{"compound": "Mg3Rh2", "space_group": "I4/mmm", "method": "r2SCAN meta-GGA", "average QTAIM atomic volume of Mg [Å³]": 6.0, "average QTAIM atomic volume of Rh [Å³]": 30.8}
{"compound": "Y2ScRu5B2", "space_group": "P4/mbm", "method": "r2SCAN meta-GGA", "occupation n_4d per Y atom": 2.1, "centroid of the occupied Y 4d PDOS (E_F = 0) [eV]": -2.23, "occupation n_3d per Sc atom": 1.8, "centroid of the occupied Sc 3d PDOS (E_F = 0) [eV]": -1.53, "occupation n_4d per Ru atom": 7.3, "centroid of the occupied Ru 4d PDOS (E_F = 0) [eV]": -1.99}
{"compound": "Ca2GdSbO6", "space_group": "Pc", "method": "r2SCAN meta-GGA", "CBM effective mass [m_e]": 1.40}
{"compound": "Cs2NaAlH6", "space_group": "R-3m", "method": "r2SCAN meta-GGA", "volume [A^3/atom]": 16.3}
{"compound": "Rb2TlNpO6", "space_group": "I4/mmm", "method": "r²SCAN shifted to the HSE06 gap with spin–orbit coupling", "calculated energy difference ΔE (absorption onset minus band gap) [eV]": 0.48, "energy at which direct absorption first reaches 10 per micrometre [eV]": 4.02, "α at 589 nm (direct transitions only) [per μm]": 0.00, "photovoltaic efficiency limit of a 0.5 μm film from direct optical transitions [%]": 4.8}
{"compound": "Zn2FeIrO6", "space_group": "P21/c", "method": "r²SCAN+U", "average QTAIM charge of Zn [e]": 1.37, "average QTAIM charge of Fe [e]": 1.94, "average QTAIM charge of Ir [e]": 2.04, "average QTAIM charge of O [e]": -1.12}
{"compound": "CaCu2Sn2", "space_group": "C2/m", "method": "r2SCAN meta-GGA", "occupation n_3d per Cu atom": 9.8, "centroid of the occupied Cu 3d PDOS (E_F = 0) [eV]": -3.28, "occupation n_5s per Sn atom": 1.6, "centroid of the occupied Sn 5s PDOS (E_F = 0) [eV]": -7.40, "occupation n_5p per Sn atom": 3.3, "centroid of the occupied Sn 5p PDOS (E_F = 0) [eV]": -2.79}
{"compound": "HfRhGa4", "space_group": "Cmcm", "method": "r2SCAN meta-GGA", "R at λ = 450 nm [%]": 55, "R at λ = 550 nm [%]": 59, "R at λ = 633 nm [%]": 58, "R at λ = 650 nm [%]": 58}